DFT results

r2SCAN+SOC predicts that GeSi4 (space group C2/m) has a bulk modulus B0 of 92 GPa. PBEsol predicts that ordered YIn0.5Ga0.5N2 (space group R3m) has an electron effective mass of 0.32 m0. PET-OMat-S (machine-learned potential) predicts that InSc6YN8 (space group C2/m) has a ΔEf of -1.63 eV per atom. PET-MAD-S 1.6 (machine-learned potential) gives MoTi3Si4 (space group Pm) a lowest q = 0 optical phonon frequency ν_opt (minus sign if imaginary) of 165.2 cm⁻¹. GFN1-xTB (tight binding) gives WMo3S8 (space group Pmm2) (-1% biaxial strain in the (010) plane) (remark: doubtful: it relaxed to a cell whose proportions differ from the given one's by over 8%) an electron effective mass of 0.88 m0. PBEsol gives Mg2ZnO3 (space group P-3m1) (-1% biaxial strain in the (0001) plane) a cell parameter a of 3.442 Å, a c lattice constant of 12.88 Å, a density of 4.070 g/cc, a ⟨dNN⟩ of 1.988 Å, a shortest bond length from O to its first coordination sphere of 1.987 Å and a maximum distance from O to its first-shell neighbors of 2.212 Å. PBEsol gives ordered In0.5Al0.5N (space group P3m1) (+1% uniaxial strain along [0001], other dimensions held) a lowest q = 0 optical phonon frequency ν_opt (minus sign if imaginary) of 143.0 cm⁻¹. PET-OMat-S (machine-learned potential) gives FeIr3 (space group Pm-3m) (remark: not the ground state) a volume per atom of 13.9 Å3/atom.